Simulation summary

BaCdSn2O6 in R3 / MACE-MPA-0 (machine-learned potential) / bulk modulus B: 96 GPa
CdCuO2 in P3m1 / MACE-MPA-0 (machine-learned potential) / bulk modulus B: 97 GPa
Ta4VC5 in C2/m / MACE-MPA-0 (machine-learned potential) / bulk modulus B: 344 GPa
MgCdPI in P3m1 / PBE+D3(BJ) / bulk modulus B: 27 GPa
Bi2OTe2 in P4/nmm / PBE+D3(BJ) / bulk modulus B: 55 GPa
HfTiCr2N4 in P2/m / SevenNet-l3i5 (machine-learned potential) / bulk modulus B: 175 GPa
lanthanum monotelluride (LaTe) in Fm-3m, constrained to the YTe lattice / DFT-PBE / bulk modulus B: 103 GPa; vs experiment: unstrained LaTe (Fm-3m): bulk modulus = 60.6 GPa
WC in Fm-3m / DFT-PBEsol / bulk modulus B: 392 GPa; vs experiment: WC (WC type, P-6m2): bulk modulus = 384 GPa